Computed values

[r2SCAN] La4P3Sb (Pmmm), Ge substituting for P (site 2 of 2), 1 in 12: substitution energy = 2.29 eV
[r2SCAN] ZrTiTe₄ (P2/m, No. 10), Li substituting for Ti (Li_Ti), sublattice concentration 1/4 (remark: doubtful: it includes the strain energy of another functional's geometry): substitution energy = 1.84 eV
[SevenNet-0 (machine-learned potential)] MnPd₁₄Cu (P4/mmm, No. 123), Pt substituting for Pd (Pt_Pd) (site 4 of 5), sublattice concentration 1/28: substitution energy = -0.18 eV
[r2SCAN] Zr₅C₃N₂ (C2/m, No. 12), Nb substituting for Zr (Nb_Zr) (site 3 of 3), sublattice concentration 1/15: substitution energy = 1.30 eV
[HSE06] ε-titanium monoxide, Gd substituting for Ti (Gd_Ti) (6-fold site), sublattice concentration 1/18 (remark: doubtful: it includes the strain energy of another functional's geometry): substitution energy = 1.21 eV
[PET-OMAD-S (machine-learned potential)] Ga₅Al₃N₇P (P3m1, No. 156), Ge substituting for Ga (Ge_Ga) (site 3 of 5), sublattice concentration 1/15: substitution energy = 1.48 eV
[PBEsol] MnFeRh₄Al₂ (P4/mmm, No. 123), Mg substituting for Mn (Mg_Mn), sublattice concentration 1/4: substitution energy = -0.80 eV
[vdW-DF-cx] Y₂CrMoCSi₂ (Cm, No. 8), W substituting for Cr (W_Cr), sublattice concentration 1/4 (remark: doubtful: it includes the strain energy of another functional's geometry): substitution energy = 0.12 eV
[SevenNet-l3i5 (machine-learned potential)] perovskite lanthanum lutetium oxide, Ti substituting for Lu (Ti_Lu), sublattice concentration 1/8: substitution energy = 1.98 eV
[rev-vdW-DF2] rhombohedral BiFeO3 (R3c), K substituting for Bi, 1 in 8 (remark: doubtful: it includes the strain energy of another functional's geometry): substitution energy = -0.41 eV
[PET-OMat-S (machine-learned potential)] Y₂Sc₂GaN₅ (R3̄m, No. 166), Pb substituting for Sc (Pb_Sc), sublattice concentration 1/6: substitution energy = 6.36 eV
[HSE06] hexagonal ditantalum nitride (P3̄1m, No. 162), Ge substituting for Ta (Ge_Ta), sublattice concentration 1/18: substitution energy = 3.44 eV
[rVV10] Pb₃SnS₄ (Pm, No. 6), Bi substituting for Sn (Bi_Sn), sublattice concentration 1/4 (remark: doubtful): substitution energy = 0.68 eV
[optB86b-vdW] Zn₆SSe₅ (Pmm2, No. 25), Te substituting for Se (Te_Se) (site 2 of 3), sublattice concentration 1/10 (remark: doubtful: it includes the strain energy of another functional's geometry): substitution energy = 0.68 eV
[MACE-MPA-0 (machine-learned potential)] InAl₄P₃Sb₂ (Cm, No. 8), C substituting for P (C_P) (site 3 of 3), sublattice concentration 1/9: substitution energy = 1.77 eV
[r²SCAN+rVV10] ZrSnS₂Te₂ (P3m1, No. 156), In substituting for Sn (In_Sn) (next to 6 S), sublattice concentration 1/8: substitution energy = -0.62 eV
[PET-MAD-S 1.6 (machine-learned potential)] Ba3SiCl2 (Immm), Se substituting for Cl, 1 in 10: substitution energy = 0.14 eV
[rVV10] 6R-TaSe2 (R3m), Y substituting for Ta (site 1 of 2), 1 in 8: substitution energy = -1.67 eV
[PET-OMat-S (machine-learned potential)] lead(IV) oxide (Pnma, No. 62), Nb substituting for Pb (Nb_Pb), sublattice concentration 1/8: substitution energy = -6.32 eV
[PBEsol] Mo₅Sb₄ (I4/m, No. 87), Si substituting for Sb (Si_Sb), sublattice concentration 1/12: substitution energy = -0.68 eV
[PBEsol] TaWMo₂N₄ (P3̄m1, No. 164), Bi substituting for Mo (Bi_Mo), sublattice concentration 1/8: substitution energy = 6.01 eV
[PBEsol] TiCu₂Al (Fm3̄m, No. 225), Ag substituting for Cu (Ag_Cu), sublattice concentration 1/16: substitution energy = 0.63 eV
[PBEsol] Mg₁₀LaPd₂ (Fmmm, No. 69), Ba substituting for La (Ba_La), sublattice concentration 1/4: substitution energy = 0.28 eV
[PBEsol] Ti3Ge (Pm-3n), Sb substituting for Ge, 1 in 8: substitution energy = 0.22 eV
[HSE06] Sn2Ge3STe4 (Cm), Ga substituting for Ge (6-fold site), 1 in 9: substitution energy = -0.04 eV
[r2SCAN] rock salt gallium(II) telluride, I substituting for Te (I_Te), sublattice concentration 1/16 (remark: doubtful): substitution energy = 0.07 eV
[HSE06] CoSi₄ (I4/mmm, No. 139), Ni substituting for Co (Ni_Co), sublattice concentration 1/5: substitution energy = 0.45 eV
[r²SCAN+D3(BJ)] MgCd6Te7 (Cm), Zn substituting for Cd (site 3 of 3), 1 in 12 (remark: doubtful: it includes the strain energy of another functional's geometry): substitution energy = 0.07 eV
[r2SCAN] Ga5AlN4P2 (R3), Fe substituting for Ga (next to 4 N), 1 in 10: substitution energy = 1.30 eV
[LDA] YSi₃ (I4/mmm, No. 139), Cd substituting for Y (Cd_Y) (site 2 of 2), sublattice concentration 1/8 (remark: doubtful): substitution energy = 3.35 eV
[r²SCAN+D3(BJ)] Sn₃ZnO₄ (Amm2, No. 38), Sb substituting for Zn (Sb_Zn) (site 1 of 2), sublattice concentration 1/4 (remark: doubtful): substitution energy = 0.72 eV
[SOGGA11] CaPdPtGe₂ (Cmme, No. 67), In substituting for Ge (In_Ge) (5-fold site), sublattice concentration 1/12 (remark: doubtful: it includes the strain energy of another functional's geometry): substitution energy = 0.59 eV